Relaxed structures from a DFT study of C on Al's site next to Ga on Al's site in Al2O3 (R-3c)

They can include metastable forms and reference structures, such as a clean host or a free molecule. Learned potentials proposed many of the starting structures, and made any amorphous part.

A periodic cell (Al74CGaO114, charge +2, net moment 1 μB), relaxed in DD-r2SCAN (32.2% exact exchange):
190
Lattice="4.7188 10.8976 -4.2966 7.0782 -9.5354 -4.2966 -11.797 -1.3622 -4.2966" pbc="T T T"
O -0.753 -1.469 -11.798
O 1.645 0.069 -11.796
O -0.906 1.379 -11.792
Al -0.001 0 -10.915
Al -0.017 -2.728 -10.463
Al 2.366 1.348 -10.465
Al -2.355 1.376 -10.46
O -1.647 -5.363 -9.66
O -3.81 -4.109 -9.661
O 0.903 -4.088 -9.677
O -1.649 -2.848 -9.659
O 3.07 -2.829 -9.69
O -3.984 -1.254 -9.682
O 0.716 -1.256 -9.66
O 5.458 -1.247 -9.666
O -1.448 0 -9.659
O 3.285 -0.006 -9.661
O 0.724 1.248 -9.661
O -3.993 1.254 -9.672
O 5.46 1.253 -9.662
O -1.644 2.85 -9.658
O 3.082 2.83 -9.679
O -3.824 4.11 -9.664
O 0.91 4.077 -9.686
O -1.656 5.353 -9.668
Al -4.722 -5.455 -8.83
Al -0.004 -5.46 -8.834
Al -2.364 -1.368 -8.821
Al 2.365 -1.366 -8.822
Al 7.066 -1.372 -8.819
Al -4.722 2.731 -8.831
Al -0.002 2.731 -8.824
Al 4.722 2.723 -8.83
Al -2.365 6.811 -8.836
Al 2.353 -4.089 -8.36
Al -4.716 0.003 -8.353
Al 2.361 4.08 -8.359
Al -4.768 -8.104 -8.289
Al -2.364 -4.098 -8.338
Al 0 0 -8.322
Al 4.723 0 -8.339
Al -2.368 4.092 -8.342
Al -4.634 8.166 -8.281
Al 9.389 -0.071 -8.247
O -3.104 -8.334 -7.551
O -5.667 6.843 -7.558
O -0.901 -9.549 -7.505
O -5.474 -6.673 -7.497
O -0.728 -6.716 -7.521
O -3.282 -5.47 -7.524
O 1.439 -5.457 -7.527
O -5.438 -4.195 -7.519
O -0.724 -4.201 -7.513
O 3.975 -4.189 -7.521
O -3.079 -2.621 -7.511
O 1.64 -2.617 -7.53
O 6.349 -2.612 -7.521
O -5.619 -1.363 -7.522
O -0.919 -1.371 -7.525
O 3.809 -1.367 -7.525
O 8.51 -1.409 -7.497
O -3.083 -0.112 -7.523
O 1.641 -0.113 -7.523
O 6.376 -0.108 -7.527
O -5.444 1.474 -7.52
O -0.726 1.476 -7.526
O 4.004 1.481 -7.53
O 8.751 1.478 -7.547
O -3.286 2.726 -7.524
O 1.446 2.729 -7.533
O 6.175 2.73 -7.519
O -5.456 3.983 -7.521
O -0.725 3.982 -7.527
O 4 3.976 -7.525
O 8.703 3.992 -7.498
O -7.823 5.549 -7.508
O 1.633 5.548 -7.518
O -3.103 5.577 -7.534
O -0.917 6.805 -7.524
O -3.043 8.071 -7.504
Al -7.111 -6.783 -6.655
Al -2.365 -6.826 -6.689
Al 2.368 -6.804 -6.69
Al 9.423 -2.774 -6.651
Al -4.715 -2.725 -6.688
Al 0.012 -2.715 -6.71
Al 4.712 -2.725 -6.69
Al -7.077 1.35 -6.687
Al -2.358 1.362 -6.69
Al 2.363 1.369 -6.696
Al 7.08 1.368 -6.679
Al -4.731 5.449 -6.688
Al -0.009 5.443 -6.689
Al 4.712 5.441 -6.682
Al -2.326 9.542 -6.654
Al 2.369 -9.512 -6.2
Al -0.001 -5.464 -6.216
Al -4.727 -5.443 -6.201
Al 4.71 -5.439 -6.217
Al -7.068 -1.364 -6.219
Al -2.359 -1.358 -6.208
Al 2.359 -1.354 -6.201
Al 7.073 -1.374 -6.193
Al -9.447 2.685 -6.195
Al -4.724 2.718 -6.208
Al -0.005 2.725 -6.212
Al 4.723 2.725 -6.209
Al -2.355 6.811 -6.204
Al 2.353 6.781 -6.213
Al 7.048 6.841 -6.199
O 3.117 -8.066 -5.362
O 0.925 -6.819 -5.373
O -1.637 -5.567 -5.376
O 3.09 -5.565 -5.364
O -4 -3.981 -5.371
O 0.746 -3.999 -5.38
O 5.441 -3.983 -5.368
O -8.806 -3.913 -5.358
O -6.176 -2.725 -5.369
O 3.272 -2.72 -5.362
O -8.751 -1.493 -5.37
O -3.994 -1.481 -5.36
O 0.715 -1.491 -5.385
O 5.447 -1.478 -5.374
O -6.361 0.097 -5.359
O -1.631 0.09 -5.38
O 3.123 0.118 -5.412
O -8.544 1.318 -5.361
O -3.812 1.349 -5.365
O 0.934 1.38 -5.404
O 5.647 1.366 -5.377
O -6.366 2.599 -5.37
O -1.659 2.632 -5.407
O 3.095 2.62 -5.374
O -4.011 4.2 -5.38
O 0.717 4.194 -5.36
O 5.44 4.21 -5.374
O 3.268 5.45 -5.358
O -1.451 5.456 -5.384
O 0.727 6.708 -5.366
O 5.412 6.736 -5.366
O 3.069 8.318 -5.375
O 5.635 -6.815 -5.339
O 7.804 -5.652 -5.33
O -1.448 -2.727 -5.347
O 0.988 9.582 -5.335
Al -2.376 4.093 -4.555
Al 4.698 -8.091 -4.466
Al -2.372 -4.109 -4.537
Al 2.389 -4.094 -4.538
Al -9.367 -0.04 -4.47
Al -4.722 -0.014 -4.534
Al 4.737 0.002 -4.55
Al 0.045 0.051 -4.493
Al 2.357 4.074 -4.532
Al 4.646 8.119 -4.471
Al 2.341 -6.797 -4.052
Al 0.047 -2.825 -4.133
Al -4.734 -2.737 -4.068
Al 4.731 -2.721 -4.064
Al 2.39 1.338 -4.093
Al -7.062 1.36 -4.056
Al -2.375 1.356 -4.09
Al 4.709 5.426 -4.051
Al -0.004 5.462 -4.07
O -0.844 -1.374 -3.375
O 1.503 -0.03 -3.353
O -0.777 1.238 -3.35
O 1.629 -5.315 -3.22
O -0.919 -4.103 -3.225
O 3.785 -4.058 -3.209
O -3.103 -2.864 -3.216
O 1.598 -2.795 -3.185
O -5.416 -1.256 -3.204
O 4.023 -1.25 -3.228
O -3.241 -0.015 -3.181
O -5.425 1.245 -3.217
O 4.014 1.24 -3.224
O -3.081 2.837 -3.225
O 1.675 2.789 -3.204
O -0.961 4.145 -3.243
O 3.798 4.074 -3.212
O 1.617 5.303 -3.204
Al 2.377 -1.285 -2.486
Ga -0.069 2.677 -2.536
Al -2.435 -1.429 -2.388
O 0.611 -1.13 -1.092
O -1.308 -0.019 -1.06
C -0.02 -0.011 -1.068
O 0.62 1.086 -1.005

A periodic cell (Al74CGaO114, charge +1), relaxed in DD-r2SCAN (32.2% exact exchange):
190
Lattice="4.7188 10.8976 -4.2966 7.0782 -9.5354 -4.2966 -11.797 -1.3622 -4.2966" pbc="T T T"
O -0.754 -1.472 -11.785
O 1.651 0.077 -11.78
O -0.9 1.386 -11.78
Al -0.002 -0.001 -10.906
Al -0.018 -2.726 -10.464
Al 2.365 1.346 -10.463
Al -2.352 1.376 -10.461
O -1.648 -5.363 -9.662
O -3.811 -4.108 -9.666
O 0.905 -4.087 -9.676
O -1.65 -2.849 -9.659
O 3.072 -2.826 -9.687
O -3.985 -1.251 -9.688
O 0.718 -1.256 -9.656
O 5.463 -1.246 -9.668
O -1.448 0.002 -9.655
O 3.29 -0.005 -9.658
O 0.725 1.248 -9.654
O -3.992 1.256 -9.676
O 5.471 1.252 -9.665
O 3.083 2.825 -9.676
O -1.645 2.851 -9.656
O -3.824 4.112 -9.662
O 0.908 4.073 -9.684
O -1.656 5.354 -9.665
Al -4.723 -5.45 -8.829
Al -0.006 -5.458 -8.83
Al -2.367 -1.369 -8.815
Al 2.364 -1.365 -8.815
Al 7.083 -1.358 -8.834
Al -4.722 2.732 -8.832
Al -0.003 2.729 -8.814
Al 4.727 2.719 -8.833
Al -2.365 6.815 -8.834
Al 2.348 -4.085 -8.355
Al -4.717 0.003 -8.357
Al 2.361 4.079 -8.355
Al -4.765 -8.104 -8.287
Al -2.362 -4.095 -8.338
Al 9.401 -0.072 -8.287
Al -0.002 -0.003 -8.311
Al 4.725 0 -8.341
Al -2.367 4.091 -8.339
Al -4.642 8.173 -8.285
O 8.756 1.476 -7.552
O -5.663 6.842 -7.552
O -0.898 -9.545 -7.504
O -3.1 -8.33 -7.549
O -5.472 -6.672 -7.495
O -0.726 -6.72 -7.52
O -3.281 -5.47 -7.524
O 1.441 -5.457 -7.524
O -5.439 -4.195 -7.521
O -0.719 -4.212 -7.527
O 3.973 -4.184 -7.519
O -3.09 -2.62 -7.527
O 1.634 -2.618 -7.526
O 6.349 -2.605 -7.523
O -5.62 -1.362 -7.523
O -0.921 -1.372 -7.527
O 3.809 -1.366 -7.527
O 8.514 -1.402 -7.503
O -3.089 -0.113 -7.53
O 1.643 -0.112 -7.524
O 6.379 -0.104 -7.533
O -5.445 1.476 -7.525
O -0.727 1.478 -7.525
O 4.004 1.48 -7.529
O -3.287 2.725 -7.525
O 1.446 2.726 -7.525
O 6.178 2.73 -7.521
O -5.455 3.984 -7.521
O -0.726 3.98 -7.524
O 4.001 3.974 -7.526
O 8.705 3.992 -7.496
O -7.818 5.547 -7.504
O 1.63 5.542 -7.52
O -3.103 5.577 -7.532
O -0.917 6.805 -7.523
O -3.046 8.073 -7.502
Al -7.111 -6.782 -6.654
Al -2.36 -6.825 -6.685
Al 2.366 -6.808 -6.687
Al 9.425 -2.767 -6.655
Al -4.713 -2.724 -6.688
Al -0.001 -2.724 -6.681
Al 4.71 -2.719 -6.688
Al -7.077 1.35 -6.689
Al -2.359 1.353 -6.684
Al 2.356 1.363 -6.683
Al 7.087 1.369 -6.685
Al -0.006 5.439 -6.69
Al 4.708 5.449 -6.688
Al -4.732 5.452 -6.685
Al -2.32 9.545 -6.656
Al 2.401 -9.531 -6.205
Al 0 -5.454 -6.208
Al -4.727 -5.445 -6.199
Al 4.702 -5.435 -6.211
Al -7.068 -1.363 -6.219
Al -2.347 -1.363 -6.194
Al 2.344 -1.353 -6.193
Al 7.074 -1.371 -6.202
Al -9.444 2.689 -6.197
Al -4.725 2.722 -6.21
Al -0.005 2.704 -6.191
Al 4.721 2.726 -6.211
Al -2.354 6.814 -6.204
Al 2.354 6.796 -6.219
Al 7.049 6.844 -6.204
O 3.123 -8.063 -5.364
O 0.925 -6.819 -5.373
O -1.64 -5.578 -5.377
O 3.082 -5.556 -5.358
O -4.004 -3.985 -5.374
O 0.726 -3.991 -5.367
O 5.441 -3.981 -5.366
O -8.803 -3.913 -5.354
O -1.461 -2.772 -5.417
O -6.174 -2.725 -5.37
O 3.272 -2.717 -5.361
O -8.738 -1.49 -5.36
O -3.994 -1.482 -5.364
O 0.715 -1.489 -5.388
O 5.448 -1.474 -5.376
O -6.358 0.1 -5.361
O -1.65 0.113 -5.396
O 3.125 0.117 -5.415
O -8.543 1.321 -5.362
O -3.823 1.359 -5.368
O 0.925 1.362 -5.38
O 5.647 1.367 -5.38
O -6.367 2.603 -5.371
O -1.666 2.643 -5.406
O 3.093 2.621 -5.374
O -4.013 4.204 -5.379
O 0.713 4.191 -5.356
O 5.439 4.21 -5.374
O -1.452 5.459 -5.382
O 3.266 5.45 -5.36
O 0.726 6.706 -5.369
O 5.416 6.735 -5.364
O 3.076 8.305 -5.36
O 1.012 9.576 -5.356
O 5.634 -6.807 -5.329
O 7.806 -5.647 -5.329
Al -2.378 4.098 -4.551
Al 4.705 -8.095 -4.465
Al -2.362 -4.104 -4.549
Al 2.356 -4.074 -4.53
Al -9.364 -0.038 -4.47
Al -4.714 -0.013 -4.532
Al 4.734 0.004 -4.549
Al 2.356 4.077 -4.534
Al 4.65 8.123 -4.474
Al -0.002 -0.022 -4.381
Al 2.344 -6.791 -4.054
Al -4.723 -2.737 -4.065
Al -0.013 -2.733 -4.084
Al 4.725 -2.723 -4.064
Al 2.374 1.337 -4.095
Al -7.057 1.36 -4.055
Al -2.375 1.361 -4.096
Al 4.709 5.429 -4.055
Al -0.005 5.469 -4.071
O -0.781 -1.339 -3.331
O 1.532 -0.013 -3.327
O -0.792 1.269 -3.334
O 1.628 -5.32 -3.215
O -0.927 -4.104 -3.226
O 3.789 -4.061 -3.207
O -3.098 -2.869 -3.226
O 1.613 -2.805 -3.189
O -5.415 -1.258 -3.209
O 4.026 -1.25 -3.225
O -3.244 -0.006 -3.193
O -5.424 1.245 -3.216
O 4.015 1.244 -3.228
O -3.085 2.846 -3.223
O 1.677 2.8 -3.203
O 3.8 4.077 -3.214
O -0.963 4.157 -3.238
O 1.618 5.31 -3.206
Al -2.306 -1.419 -2.49
Al 2.374 -1.29 -2.487
Ga -0.067 2.69 -2.533
O 0.646 -1.121 -1.023
O -1.285 -0.016 -1.017
C -0.002 -0.012 -1.041
O 0.634 1.095 -0.996

A periodic cell (Al74CGaO114, charge +3, net moment 2 μB), relaxed in r2SCAN:
190
Lattice="4.7594 10.9914 -4.332 7.1392 -9.6175 -4.332 -11.8986 -1.3739 -4.332" pbc="T T T"
O -0.722 -1.48 -11.936
O 1.657 0.109 -11.914
O -0.928 1.366 -11.909
Al -0.003 -0.002 -11.078
Al -0.008 -2.75 -10.593
Al -2.39 1.368 -10.572
Al 2.384 1.376 -10.571
O -3.826 -4.142 -9.761
O -1.657 -2.848 -9.753
O 0.718 -1.264 -9.763
O 3.308 -0.005 -9.756
O 0.725 1.258 -9.754
O 5.496 1.26 -9.767
O 3.11 2.868 -9.76
O 0.931 4.138 -9.767
O -1.62 -5.349 -9.732
O 0.931 -4.11 -9.747
O 3.12 -2.844 -9.725
O -4.054 -1.271 -9.737
O 5.493 -1.269 -9.739
O -1.464 0.001 -9.737
O -4.051 1.253 -9.739
O -1.642 2.842 -9.73
O -3.831 4.113 -9.742
O -1.644 5.372 -9.747
Al -4.745 -5.513 -8.915
Al 0.022 -5.471 -8.88
Al -2.395 -1.371 -8.911
Al 2.359 -1.356 -8.941
Al 7.146 -1.393 -8.909
Al -4.77 2.746 -8.91
Al 4.761 2.747 -8.93
Al 0.031 2.767 -8.95
Al -2.366 6.838 -8.88
Al -4.766 -8.257 -8.386
Al -2.379 -4.112 -8.423
Al 2.39 -4.121 -8.42
Al -4.781 0.01 -8.421
Al -0.003 -0.021 -8.443
Al 4.789 0.017 -8.45
Al 9.509 -0.007 -8.417
Al -2.387 4.112 -8.422
Al 2.388 4.135 -8.434
Al -4.743 8.241 -8.389
O -0.921 -9.616 -7.584
O -3.11 -8.359 -7.582
O -5.483 -6.763 -7.589
O -0.727 -6.747 -7.578
O -3.3 -5.502 -7.605
O 1.463 -5.486 -7.574
O -5.485 -4.232 -7.583
O -0.733 -4.227 -7.575
O 4.046 -4.238 -7.58
O 6.424 -2.657 -7.582
O -3.122 -2.633 -7.588
O 1.64 -2.636 -7.581
O -0.929 -1.37 -7.574
O 3.865 -1.362 -7.563
O 8.603 -1.391 -7.589
O -5.771 -1.334 -7.569
O -3.133 -0.115 -7.58
O 1.648 -0.122 -7.611
O 6.415 -0.122 -7.576
O -5.528 1.481 -7.577
O -0.736 1.457 -7.561
O 4.047 1.485 -7.636
O 8.787 1.476 -7.568
O -3.313 2.737 -7.58
O 6.224 2.74 -7.577
O 1.44 2.76 -7.622
O -5.488 4.01 -7.575
O -0.733 4.02 -7.59
O 4.044 4.031 -7.602
O 8.787 4.007 -7.57
O -7.868 5.61 -7.586
O -3.105 5.604 -7.572
O 1.662 5.61 -7.571
O -5.678 6.876 -7.588
O -0.913 6.872 -7.573
O -3.097 8.129 -7.579
Al 2.399 1.388 -6.783
Al 4.774 5.516 -6.757
Al -7.133 -6.873 -6.738
Al -2.376 -6.861 -6.743
Al 2.376 -6.872 -6.735
Al -4.756 -2.757 -6.743
Al -0.029 -2.754 -6.745
Al 4.792 -2.78 -6.725
Al 9.526 -2.746 -6.746
Al -2.425 1.361 -6.727
Al 7.144 1.36 -6.741
Al -7.124 1.453 -6.675
Al -4.76 5.499 -6.738
Al 0.006 5.517 -6.745
Al -2.373 9.616 -6.747
Al 2.385 -9.622 -6.256
Al -4.755 -5.488 -6.26
Al 4.747 -5.506 -6.251
Al 2.332 -1.457 -6.296
Al -2.401 -1.379 -6.268
Al 7.158 -1.389 -6.267
Al 4.791 2.745 -6.298
Al -4.756 2.767 -6.251
Al -0.059 2.808 -6.321
Al 2.389 6.896 -6.274
Al 7.155 6.855 -6.251
Al 0.005 -5.487 -6.243
Al -7.092 -1.45 -6.174
Al -9.47 2.829 -6.187
Al -2.373 6.864 -6.242
O 3.232 0.003 -5.643
O 0.798 1.314 -5.626
O 3.123 2.61 -5.578
O 7.892 -5.659 -5.455
O -6.455 0.112 -5.455
O 3.101 -8.135 -5.412
O 0.924 -6.866 -5.415
O 5.676 -6.889 -5.405
O -1.646 -5.595 -5.418
O 3.111 -5.612 -5.41
O -8.77 -4.012 -5.408
O -4.016 -4.008 -5.419
O 0.736 -3.985 -5.413
O 5.501 -4.036 -5.414
O -6.203 -2.79 -5.405
O 3.313 -2.763 -5.422
O -1.448 -2.719 -5.408
O -8.766 -1.478 -5.42
O -4.056 -1.483 -5.433
O 5.516 -1.528 -5.415
O 0.75 -1.44 -5.376
O -1.693 0.108 -5.413
O -8.615 1.392 -5.411
O -3.861 1.376 -5.414
O 5.64 1.365 -5.386
O -6.41 2.648 -5.399
O -1.668 2.629 -5.422
O -4.028 4.242 -5.411
O 0.697 4.186 -5.394
O 5.48 4.238 -5.416
O -1.444 5.486 -5.41
O 3.354 5.567 -5.438
O 0.752 6.733 -5.406
O 5.515 6.777 -5.417
O 3.126 8.38 -5.436
O 0.917 9.603 -5.42
Ga 2.457 4.096 -4.713
Al -2.364 -4.113 -4.583
Al 2.389 -4.128 -4.576
Al 4.786 -0.071 -4.632
Al -4.775 -0.001 -4.579
Al -0.072 0.013 -4.614
Al -2.379 4.119 -4.576
Al 4.77 8.25 -4.584
Al 4.727 -8.24 -4.543
Al -9.516 0.001 -4.526
Al 2.376 -6.869 -4.087
Al -4.747 -2.754 -4.089
Al 4.772 -2.776 -4.089
Al 0.024 -2.738 -4.086
Al -7.144 1.389 -4.053
Al -2.406 1.38 -4.09
Al 0.008 5.469 -4.079
Al 4.779 5.515 -4.095
O 1.66 -5.369 -3.252
O -0.908 -4.097 -3.26
O -3.095 -2.847 -3.258
O 1.676 -2.823 -3.251
O -5.492 -1.264 -3.27
O 4.036 -1.23 -3.268
O -3.298 -0.003 -3.252
O 1.743 0.229 -3.316
O -0.694 1.24 -3.265
O -5.489 1.258 -3.259
C 2.387 1.358 -3.276
O 3.682 1.358 -3.259
O 3.844 -4.119 -3.242
O -0.645 -1.206 -3.233
O 1.729 2.464 -3.236
O -3.106 2.856 -3.243
O -0.899 4.08 -3.245
O 3.832 4.118 -3.229
O 1.648 5.297 -3.214
Al -2.391 -1.372 -2.408
Al 2.451 -1.429 -2.355
Al -0.072 2.709 -2.346
Al -0.092 -0.011 -1.828
O 0.953 -1.339 -1.126
O -1.697 -0.104 -1.069
O 0.723 1.445 -1.08

A periodic cell (Al74CGaO114, charge +2, net moment 1 μB), relaxed in r2SCAN:
190
Lattice="4.7594 10.9914 -4.332 7.1392 -9.6175 -4.332 -11.8986 -1.3739 -4.332" pbc="T T T"
O -0.761 -1.484 -11.894
O 1.662 0.072 -11.89
O -0.911 1.393 -11.89
Al -0.001 0 -11.009
Al -0.018 -2.75 -10.547
Al -2.374 1.389 -10.545
Al 2.386 1.36 -10.548
O 0.91 -4.122 -9.753
O 3.098 -2.853 -9.77
O -4.019 -1.265 -9.764
O -4.028 1.264 -9.755
O 3.109 2.856 -9.758
O 0.918 4.112 -9.763
O -1.66 -5.407 -9.735
O -3.842 -4.142 -9.74
O -1.663 -2.873 -9.737
O 0.723 -1.267 -9.739
O 5.507 -1.257 -9.746
O -1.459 0.001 -9.74
O 3.316 -0.004 -9.74
O 0.731 1.259 -9.74
O 5.512 1.264 -9.743
O -1.658 2.875 -9.738
O -3.856 4.145 -9.743
O -1.67 5.399 -9.746
Al -4.764 -5.498 -8.903
Al -0.004 -5.507 -8.906
Al -2.384 -1.378 -8.901
Al 2.387 -1.377 -8.898
Al 7.133 -1.38 -8.9
Al 4.765 2.745 -8.906
Al -4.764 2.754 -8.907
Al -0.003 2.754 -8.897
Al -2.384 6.87 -8.909
Al -4.808 -8.171 -8.353
Al -2.384 -4.131 -8.404
Al 2.374 -4.124 -8.428
Al -4.761 0.004 -8.424
Al 0.001 0.001 -8.389
Al 4.766 0 -8.407
Al -2.388 4.127 -8.408
Al 2.382 4.111 -8.423
Al 9.473 -0.074 -8.329
Al -4.674 8.236 -8.345
O -0.908 -9.628 -7.566
O -3.13 -8.405 -7.612
O -0.734 -6.769 -7.581
O -5.521 -6.729 -7.557
O -3.31 -5.515 -7.584
O 1.449 -5.499 -7.586
O -5.485 -4.23 -7.581
O -0.734 -4.228 -7.562
O 4.01 -4.225 -7.583
O -3.107 -2.642 -7.57
O 1.659 -2.639 -7.596
O 6.405 -2.634 -7.583
O -5.669 -1.374 -7.584
O -0.928 -1.381 -7.587
O 3.844 -1.378 -7.588
O 8.586 -1.42 -7.562
O -3.114 -0.111 -7.593
O 1.657 -0.115 -7.587
O 6.434 -0.108 -7.592
O -5.494 1.487 -7.585
O -0.733 1.491 -7.59
O 4.038 1.492 -7.591
O 8.829 1.489 -7.613
O -3.316 2.75 -7.587
O 1.458 2.75 -7.591
O 6.228 2.753 -7.581
O -5.504 4.016 -7.582
O -0.732 4.015 -7.587
O 4.034 4.008 -7.586
O 8.78 4.026 -7.561
O -7.89 5.595 -7.568
O -3.129 5.624 -7.595
O 1.647 5.591 -7.576
O -5.714 6.901 -7.618
O -0.924 6.863 -7.584
O -3.068 8.142 -7.564
Al 0.025 -2.73 -6.766
Al -2.38 1.376 -6.752
Al 2.38 1.378 -6.751
Al -2.385 -6.883 -6.744
Al 2.386 -6.864 -6.746
Al -7.172 -6.841 -6.711
Al 9.505 -2.796 -6.708
Al -4.759 -2.749 -6.742
Al 4.754 -2.748 -6.747
Al -7.141 1.359 -6.745
Al 7.143 1.38 -6.74
Al -4.772 5.496 -6.745
Al -0.01 5.488 -6.744
Al 4.752 5.488 -6.739
Al -2.343 9.627 -6.71
Al 2.403 -9.602 -6.251
Al -0.001 -5.505 -6.258
Al 4.748 -5.485 -6.265
Al -7.129 -1.376 -6.267
Al -2.391 -1.352 -6.266
Al 2.382 -1.367 -6.252
Al -4.769 2.743 -6.259
Al -0.004 2.741 -6.255
Al 4.761 2.747 -6.258
Al 2.373 6.844 -6.254
Al -2.374 6.871 -6.252
Al -4.768 -5.49 -6.249
Al 7.134 -1.386 -6.246
Al -9.53 2.708 -6.241
Al 7.111 6.898 -6.246
O 3.148 0.117 -5.456
O 3.145 -8.135 -5.407
O 0.933 -6.876 -5.416
O 5.684 -6.873 -5.382
O 7.872 -5.697 -5.37
O -1.653 -5.611 -5.416
O 3.114 -5.611 -5.408
O -4.036 -4.016 -5.413
O 0.743 -4.024 -5.415
O 5.488 -4.017 -5.411
O -8.879 -3.948 -5.399
O -6.228 -2.749 -5.413
O -1.481 -2.746 -5.397
O 3.301 -2.744 -5.406
O -8.822 -1.506 -5.413
O -4.032 -1.491 -5.406
O 0.725 -1.509 -5.441
O 5.494 -1.49 -5.419
O -6.418 0.099 -5.405
O -1.657 0.108 -5.447
O -8.619 1.331 -5.404
O -3.853 1.364 -5.413
O 0.933 1.379 -5.44
O 5.694 1.377 -5.422
O -6.423 2.622 -5.414
O 3.116 2.64 -5.417
O -1.675 2.658 -5.449
O -4.048 4.237 -5.424
O 0.721 4.227 -5.401
O 5.485 4.245 -5.417
O -1.463 5.504 -5.426
O 3.295 5.495 -5.401
O 0.733 6.762 -5.408
O 5.461 6.791 -5.409
O 3.102 8.385 -5.42
O 1.011 9.66 -5.393
Al -2.401 -4.153 -4.559
Al 2.405 -4.127 -4.575
Al -4.766 -0.012 -4.573
Al 4.777 0.001 -4.588
Al -2.398 4.131 -4.594
Al 2.376 4.109 -4.571
Al 4.74 -8.163 -4.504
Al -9.445 -0.042 -4.507
Al 0.021 0.013 -4.52
Al 4.688 8.187 -4.51
Al 2.362 -6.855 -4.084
Al -4.774 -2.759 -4.097
Al 0.049 -2.826 -4.136
Al 4.77 -2.745 -4.095
Al 2.398 1.345 -4.127
Al -7.123 1.374 -4.086
Al -2.407 1.372 -4.132
Al -0.003 5.509 -4.1
Al 4.749 5.471 -4.082
O -0.852 -1.382 -3.447
O 1.515 -0.043 -3.382
O -0.792 1.244 -3.382
O -0.929 -4.137 -3.251
O 4.058 -1.261 -3.253
O 4.042 1.248 -3.252
O -3.111 2.864 -3.252
O -0.971 4.181 -3.268
O 1.643 -5.363 -3.245
O 3.82 -4.095 -3.236
O -3.132 -2.895 -3.242
O 1.623 -2.824 -3.206
O -5.463 -1.266 -3.233
O -3.27 -0.009 -3.213
O -5.473 1.256 -3.243
O 1.687 2.808 -3.226
O 3.828 4.107 -3.238
O 1.631 5.348 -3.228
Ga -0.073 2.698 -2.555
Al -2.407 -1.438 -2.452
Al 2.401 -1.3 -2.503
O 0.63 -1.145 -1.083
O -1.312 -0.022 -1.069
C -0.011 -0.017 -1.074
O 0.634 1.094 -1.018
